First-principles data

With r2SCAN meta-GGA, we obtain for Ni$_{2}$PdSb$_{6}$ (space group P$\bar{3}$1m, trigonal) a plasma frequency of 3.63 eV, a rms Fermi velocity of 5.56 ×10⁵ m/s, a resistivity times mean free path of 22.5 ×10⁻¹⁶ Ω m², a lowest plasma frequency of 3.28 eV, a highest plasma frequency of 4.25 eV and a resistivity times mean free path along best axis of 17.9 ×10⁻¹⁶ Ω m². Calculations on CaGaRu (space group P4/nmm, tetragonal) with r2SCAN meta-GGA yield a plasma frequency of 3.61 eV, a rms Fermi velocity of 4.54 ×10⁵ m/s, a resistivity times mean free path of 17.7 ×10⁻¹⁶ Ω m², a lowest plasma frequency of 2.75 eV, a highest plasma frequency of 3.97 eV and a resistivity times mean free path along best axis of 14.7 ×10⁻¹⁶ Ω m². With r2SCAN meta-GGA, we obtain for Hf$_{4}$WZn$_{3}$ (space group P4/mmm, tetragonal) a plasma frequency of 3.33 eV, a rms Fermi velocity of 4.17 ×10⁵ m/s, a resistivity times mean free path of 19.5 ×10⁻¹⁶ Ω m², a lowest plasma frequency of 1.96 eV, a highest plasma frequency of 3.83 eV and a resistivity times mean free path along best axis of 15.0 ×10⁻¹⁶ Ω m². Calculations on Pd$_{9}$Ta$_{2}$Te (space group P4/mmm, tetragonal) with r2SCAN meta-GGA yield a plasma frequency of 2.54 eV, a rms Fermi velocity of 4.73 ×10⁵ m/s, a resistivity times mean free path of 38.3 ×10⁻¹⁶ Ω m², a lowest plasma frequency of 1.87 eV, a highest plasma frequency of 2.81 eV and a resistivity times mean free path along best axis of 30.2 ×10⁻¹⁶ Ω m². Calculations on Fe$_{4}$RhW (space group F$\bar{4}$3m, cubic) with r2SCAN meta-GGA yield a plasma frequency of 3.20 eV, a rms Fermi velocity of 2.90 ×10⁵ m/s, a resistivity times mean free path of 15.0 ×10⁻¹⁶ Ω m² and a spin polarisation of current of 10 %. Calculations on ZnGa6Al (space group C2/m) with r2SCAN meta-GGA yield a plasma frequency of 8.84 eV, a rms Fermi velocity of 12.6 ×10⁵ m/s, a resistivity times mean free path of 8.46 ×10⁻¹⁶ Ω m², a lowest plasma frequency of 6.88 eV, a highest plasma frequency of 10.00 eV and a resistivity times mean free path along best axis of 6.90 ×10⁻¹⁶ Ω m². Calculations on FeIr$_{2}$Rh (space group P4/mmm, tetragonal) with r2SCAN meta-GGA yield a plasma frequency of 5.54 eV, a rms Fermi velocity of 4.31 ×10⁵ m/s, a resistivity times mean free path of 7.66 ×10⁻¹⁶ Ω m², a lowest plasma frequency of 4.28 eV, a highest plasma frequency of 6.08 eV and a resistivity times mean free path along best axis of 6.61 ×10⁻¹⁶ Ω m². With r2SCAN meta-GGA, we obtain for Ba$_{3}$Cu$_{2}$P$_{4}$ (space group C2/m, monoclinic) a plasma frequency of 2.70 eV, a rms Fermi velocity of 4.18 ×10⁵ m/s, a resistivity times mean free path of 32.4 ×10⁻¹⁶ Ω m², a lowest plasma frequency of 1.09 eV, a highest plasma frequency of 3.61 eV and a resistivity times mean free path along best axis of 21.2 ×10⁻¹⁶ Ω m². Calculations on AgGd$_{2}$ (space group I4/mmm, tetragonal) with r2SCAN meta-GGA yield a plasma frequency of 3.61 eV, a rms Fermi velocity of 4.44 ×10⁵ m/s, a resistivity times mean free path of 17.9 ×10⁻¹⁶ Ω m², a lowest plasma frequency of 2.59 eV, a highest plasma frequency of 4.02 eV and a resistivity times mean free path along best axis of 14.8 ×10⁻¹⁶ Ω m². Calculations on InSr$_{3}$Zn$_{3}$ (space group C2/m, monoclinic) with r2SCAN meta-GGA yield a plasma frequency of 2.93 eV, a rms Fermi velocity of 3.93 ×10⁵ m/s, a resistivity times mean free path of 24.6 ×10⁻¹⁶ Ω m², a lowest plasma frequency of 1.84 eV, a highest plasma frequency of 3.66 eV and a resistivity times mean free path along best axis of 16.4 ×10⁻¹⁶ Ω m². Calculations on AgInMg$_{5}$ (space group P4/mmm, tetragonal) with r2SCAN meta-GGA yield a plasma frequency of 7.11 eV, a rms Fermi velocity of 11.5 ×10⁵ m/s, a resistivity times mean free path of 11.6 ×10⁻¹⁶ Ω m², a lowest plasma frequency of 7.03 eV, a highest plasma frequency of 7.15 eV and a resistivity times mean free path along best axis of 11.3 ×10⁻¹⁶ Ω m². With r2SCAN meta-GGA, we obtain for Ga$_{4}$Pd$_{8}$Y (space group I4/mmm, tetragonal) a plasma frequency of 4.63 eV, a rms Fermi velocity of 5.57 ×10⁵ m/s, a resistivity times mean free path of 13.8 ×10⁻¹⁶ Ω m², a lowest plasma frequency of 4.62 eV, a highest plasma frequency of 4.64 eV and a resistivity times mean free path along best axis of 12.6 ×10⁻¹⁶ Ω m². Calculations on Fe$_{6}$V$_{5}$Zn (space group Immm, orthorhombic) with r2SCAN meta-GGA yield a plasma frequency of 3.38 eV, a rms Fermi velocity of 2.49 ×10⁵ m/s, a resistivity times mean free path of 11.9 ×10⁻¹⁶ Ω m², a lowest plasma frequency of 2.84 eV, a highest plasma frequency of 3.72 eV and a resistivity times mean free path along best axis of 10.3 ×10⁻¹⁶ Ω m². Calculations on AuCa$_{2}$Rh$_{4}$Sb$_{3}$ (space group P$\bar{4}$m2, tetragonal) with r2SCAN meta-GGA yield a plasma frequency of 3.63 eV, a rms Fermi velocity of 4.28 ×10⁵ m/s, a resistivity times mean free path of 17.0 ×10⁻¹⁶ Ω m², a lowest plasma frequency of 3.19 eV, a highest plasma frequency of 3.84 eV and a resistivity times mean free path along best axis of 15.2 ×10⁻¹⁶ Ω m². With r2SCAN meta-GGA, we obtain for Co2Ni9Zn (space group P4/mmm) a plasma frequency of 5.91 eV, a rms Fermi velocity of 4.42 ×10⁵ m/s, a resistivity times mean free path of 8.17 ×10⁻¹⁶ Ω m², a lowest plasma frequency of 5.53 eV, a highest plasma frequency of 6.09 eV and a resistivity times mean free path along best axis of 7.22 ×10⁻¹⁶ Ω m². Calculations on Ag$_{3}$PdSr$_{3}$ (space group C2/m, monoclinic) with r2SCAN meta-GGA yield a plasma frequency of 3.48 eV, a rms Fermi velocity of 5.57 ×10⁵ m/s, a resistivity times mean free path of 24.5 ×10⁻¹⁶ Ω m², a lowest plasma frequency of 3.02 eV, a highest plasma frequency of 4.12 eV and a resistivity times mean free path along best axis of 19.0 ×10⁻¹⁶ Ω m². With r2SCAN meta-GGA, we obtain for Al$_{2}$Ti$_{5}$ (space group C2/m, monoclinic) a plasma frequency of 1.93 eV, a rms Fermi velocity of 1.85 ×10⁵ m/s, a resistivity times mean free path of 26.5 ×10⁻¹⁶ Ω m², a lowest plasma frequency of 1.42 eV, a highest plasma frequency of 2.30 eV and a resistivity times mean free path along best axis of 19.6 ×10⁻¹⁶ Ω m². Calculations on Al$_{3}$LaRu (space group P6$_{3}$/mmc, hexagonal) with r2SCAN meta-GGA yield a plasma frequency of 1.89 eV, a rms Fermi velocity of 3.65 ×10⁵ m/s, a resistivity times mean free path of 51.5 ×10⁻¹⁶ Ω m², a lowest plasma frequency of 1.54 eV, a highest plasma frequency of 2.43 eV and a resistivity times mean free path along best axis of 30.0 ×10⁻¹⁶ Ω m². With r2SCAN meta-GGA, we obtain for Cu$_{4}$Pt$_{4}$Rh (space group I4/mmm, tetragonal) a plasma frequency of 5.02 eV, a rms Fermi velocity of 3.95 ×10⁵ m/s, a resistivity times mean free path of 8.82 ×10⁻¹⁶ Ω m², a lowest plasma frequency of 4.59 eV, a highest plasma frequency of 5.78 eV and a resistivity times mean free path along best axis of 6.86 ×10⁻¹⁶ Ω m². Calculations on Cl$_{13}$Fr$_{2}$ (space group P$\bar{1}$, triclinic) with r2SCAN+rVV10 yield a plasma frequency of 2.80 eV, a rms Fermi velocity of 10.8 ×10⁵ m/s, a resistivity times mean free path of 67.1 ×10⁻¹⁶ Ω m², a lowest plasma frequency of 0.01 eV, a highest plasma frequency of 4.85 eV and a resistivity times mean free path along best axis of 22.4 ×10⁻¹⁶ Ω m². With r2SCAN meta-GGA, we obtain for Au$_{3}$Ir$_{3}$La$_{8}$Rh (space group R$\bar{3}$m, rhombohedral) a plasma frequency of 2.21 eV, a rms Fermi velocity of 3.49 ×10⁵ m/s, a resistivity times mean free path of 37.9 ×10⁻¹⁶ Ω m², a lowest plasma frequency of 2.15 eV, a highest plasma frequency of 2.34 eV and a resistivity times mean free path along best axis of 30.1 ×10⁻¹⁶ Ω m². Calculations on Pt$_{4}$Rh$_{7}$Ru (space group P$\bar{3}$m1, trigonal) with r2SCAN meta-GGA yield a plasma frequency of 7.05 eV, a rms Fermi velocity of 4.46 ×10⁵ m/s, a resistivity times mean free path of 4.84 ×10⁻¹⁶ Ω m², a lowest plasma frequency of 5.21 eV, a highest plasma frequency of 7.81 eV and a resistivity times mean free path along best axis of 3.95 ×10⁻¹⁶ Ω m². With r2SCAN meta-GGA, we obtain for CFY$_{2}$ (space group P2/m, monoclinic) a plasma frequency of 0.69 eV, a rms Fermi velocity of 1.83 ×10⁵ m/s, a resistivity times mean free path of 202 ×10⁻¹⁶ Ω m², a lowest plasma frequency of 0.55 eV, a highest plasma frequency of 0.76 eV and a resistivity times mean free path along best axis of 174 ×10⁻¹⁶ Ω m². Calculations on Bi$_{2}$IrSr$_{6}$ (space group P$\bar{6}$2m, hexagonal) with r2SCAN+rVV10 yield a plasma frequency of 0.53 eV, a rms Fermi velocity of 1.34 ×10⁵ m/s, a resistivity times mean free path of 269 ×10⁻¹⁶ Ω m², a lowest plasma frequency of 0.44 eV, a highest plasma frequency of 0.68 eV and a resistivity times mean free path along best axis of 186 ×10⁻¹⁶ Ω m².